Computed values

Crystal; Symmetry; System; Method; Remark; Result; experiment
Cd6Se4TeS; Cm; in the Hg6Se4TeS lattice; r2SCAN; -; "average nearest-neighbor distance 2.650 Å; average distance from the Cd site to its 4 nearest neighbors 2.689 Å"; -
CdZn3SSe3; P3m1; -; PBEsol; doubtful; "average electronic part of the relative permittivity 7.179; zero-frequency electronic refractive index (directional average) 2.679"; -
RbBiSeTe; R3m; on the lattice of RbBiSTe; LDA; -; theoretical lowest direct bandgap 1.243 eV; -
L12 MnPt3; Pm-3m; +2% biaxial strain in the (111) plane; MACE-MPA-0 (machine-learned potential); -; lowest Γ-point phonon frequency excluding acoustic modes (imaginary reported as negative) 102.0 cm^-1; -
Ag2ThAu2Se4; C2/m; -; PBEsol; -; E_f -0.51 eV per atom; -
RbScTe2; R-3m; +1% [1-100] uniaxial strain, lateral dimensions fixed; r2SCAN; -; "lowest Γ-point phonon frequency excluding acoustic modes (imaginary reported as negative) 66.27 cm^-1; average electronic part of the relative permittivity 6.837; zero-frequency electronic refractive index (directional average) 2.615"; -
L21 NbRu2Al; -; ε_biax = +1.5% in the (001) plane, all other strains zero; MS0; -; "density of states within about 0.2 eV of the Fermi energy 0.028 states/eV per atom; energy relative to the unstrained structure 11.24 meV per atom; mean in-plane stress σ∥ (positive = tensile) 8.409 GPa"; -
Mn3HgTe4; Pm; -; r2SCAN; not the ground state; total magnetic moment per atom 1.88 μB/atom; -
LuIr; P63/mmc; -; PBEsol; -; "density of states within about 0.2 eV of the Fermi energy 0.953 states/eV per atom; Fermi-surface average of vF 3.732 10⁵ m/s; G_VRH 44.31 GPa; aggregate Young's modulus Y (VRH) 119.1 GPa; single-crystal elastic constant C11 161.2 GPa; single-crystal elastic constant C12 81.38 GPa"; -
AgBC4P2N2; Cmm2; -; r2SCAN; -; E_f 0.57 eV per atom; -
Cd4Hg2S4TeSe; P1; (001) in-plane biaxial strain of +3%; r2SCAN; -; "energy relative to the unstrained structure 12.50 meV per atom; mean in-plane stress σ∥ (positive = tensile) 2.411 GPa"; -
YScPtPd; F-43m; -; vdW-DF2; -; theoretical band gap Eg 0.00 eV; -
Sc2N; P63mc; ε_biax = +3.6% in the (11-20) plane, all other strains zero; LDA; -; "density of states within about 0.2 eV of the Fermi energy 0.982 states/eV per atom; energy relative to the unstrained structure 30.20 meV per atom; mean in-plane stress σ∥ (positive = tensile) 7.931 GPa"; -
ZrTaRu2; P4/mmm; -; HSE06; without LO-TO splitting; highest phonon wavenumber at q = 0 (without LO–TO splitting) 224 cm^-1; -
B11 TiCu; -; (110) in-plane biaxial strain of +3%; PBEsol; -; lowest Γ-point phonon frequency excluding acoustic modes (imaginary reported as negative) 153.8 cm^-1; -
NiO; R-3m; uniaxial strain ε = -0.75% along [11-20]; PBEsol; -; "largest normal-mode wavenumber at the simulation cell's Brillouin-zone center 431.6 cm^-1; largest atomic spin magnetic moment 1.304 μ_B; energy relative to the unstrained structure 0.271 meV per atom; stress along the uniaxial loading direction (positive for tension) -1.330 GPa"; unstrained NiO (rhombohedral, R-3m): ordered moment = 2 μB (for Ni, neutron diffraction)
Ga2AlNP2; Imm2; external pressure of 4 GPa; r2SCAN; -; volume 16.1 Å³ per atom; -
Nb4V3Mo2; P-3m1; -; r2SCAN+SOC; -; density of states within about 0.2 eV of the Fermi energy 1.102 states/eV per atom; -
CaMnBr4Cl2; C2; -; DD-r2SCANH; -; total magnetic moment per atom 0.38 μB/atom; -
NbNi5; F-43m; -; PET-OMat-S (machine-learned potential); -; "speed of sound (longitudinal, polycrystalline) 6.118 km/s; transverse acoustic velocity vT in polycrystalline form 3.307 km/s; elastic-constant Debye temperature TD 480.9 K"; -
Sc3O; R-3c; -; SevenNet-0 (machine-learned potential); -; bulk elastic modulus 110 GPa; -
Ti2TaSb; P4/mmm; -; r2SCAN; -; elastic-constant Debye temperature TD 371.5 K; -
ZrNb2Pt; P42/mmc; -; PET-OMat-S (machine-learned potential); -; "G_VRH 68.13 GPa; aggregate Young's modulus Y (VRH) 180.2 GPa; single-crystal elastic constant C11 306.0 GPa; single-crystal elastic constant C12 120.8 GPa; single-crystal elastic constant C13 90.60 GPa; single-crystal elastic constant C33 310.4 GPa"; -
Nb3C2; C2/m; -; PBEsol; -; volume 12.9 Å³ per atom; -